Compound	System	Functional	Remark	Surface work function prior to functionalisation [eV]
unmodified iridium (111)	ordered monolayer of the amine C6H7N (R-NH2 → RNH2*, R = phenyl), coverage 5.24 molecules nm⁻², 2 per surface cell	r2SCAN+rVV10 on rev-vdW-DF2 geometries	not checked against measurements	5.65
unmodified tantalum (110)	ordered monolayer of the carboxylic acid C12H25NO2 (R-COOH → RCOO* + ½ H2, R = 11-aminoundecyl), coverage 5.21 molecules nm⁻², 2 per surface cell	r2SCAN+rVV10 on rev-vdW-DF2 geometries	not checked against measurements	5.00
clean RuO2(110) surface	ordered monolayer of the phosphonic acid C12H27O3P (R-PO(OH)2 → RPO3H* + H*, R = dodecyl, H* on a surface anion), coverage 2.55 molecules nm⁻², 1 per surface cell	r2SCAN+rVV10 on rev-vdW-DF2 geometries	not checked against measurements; r2SCAN+rVV10's magnetism here may be an artefact	5.60
uncoated W2N(001) in the tetragonal β-Mo2N structure type	ordered monolayer of the thiol C12H26S (R-SH → RS* + ½ H2, R = dodecyl), coverage 5.46 molecules nm⁻², 1 per surface cell	rev-vdW-DF2	not checked against measurements	4.23
unmodified aluminum (111)	ordered monolayer of the alkyne C10H18 (R-C≡CH → RCC* + ½ H2, R = octyl), coverage 4.84 molecules nm⁻², 1 per surface cell	BEEF-vdW on rev-vdW-DF2 geometries	not checked against measurements	4.32
unmodified palladium (111)	ordered monolayer of the amine C6H7N (R-NH2 → RNH2*, R = phenyl), coverage 4.36 molecules nm⁻², 2 per surface cell	rev-vdW-DF2	not checked against measurements; r2SCAN+rVV10's magnetism here may be an artefact	5.56
unmodified niobium (110)	ordered monolayer of the phosphonic acid C6H7O3P (R-PO(OH)2 → RPO3H* + ½ H2, R = phenyl), coverage 5.21 molecules nm⁻², 2 per surface cell	optB88-vdW on rev-vdW-DF2 geometries	not checked against measurements; noisy by about 0.05 eV	4.70
bare Cu(110)	ordered monolayer of the amine C4H11N (R-NH2 → RNH2*, R = butyl), 3.72 molecules per nm², 1 per cell	rev-vdW-DF2	not checked against measurements	4.74
unmodified rhodium (111)	ordered monolayer of the phosphonic acid C4H11O3P (R-PO(OH)2 → RPO3H* + ½ H2, R = butyl), coverage 4.6 molecules nm⁻², 2 per surface cell	optB88-vdW on rev-vdW-DF2 geometries	not checked against measurements; noisy by about 0.05 eV	5.46
unmodified titanium (0001)	ordered monolayer of the carboxylic acid C11H5F17O2 (R-COOH → RCOO* + ½ H2, R = 1H,1H,2H,2H-perfluorodecyl), coverage 3.37 molecules nm⁻², 1 per surface cell	r2SCAN+rVV10 on rev-vdW-DF2 geometries	not checked against measurements; r2SCAN+rVV10's magnetism here may be an artefact	4.63
unmodified platinum (111)	ordered monolayer of the phosphonic acid C6H2F5O3P (R-PO(OH)2 → RPO3H* + ½ H2, R = pentafluorophenyl), coverage 3 molecules nm⁻², 1 per surface cell	optB88-vdW on rev-vdW-DF2 geometries	not checked against measurements; noisy by about 0.05 eV	6.00
unpassivated θ-TaN(0001), Ta-terminated	ordered monolayer of the thiol C6H6S (R-SH → RS* + ½ H2, R = phenyl), coverage 3.36 molecules nm⁻², 1 per surface cell	rev-vdW-DF2	not checked against measurements	5.27